{"compound": "ScBN2", "space_group": "Cm", "method": "PBE", "average volume per atom [Å³ per atom]": 11.6}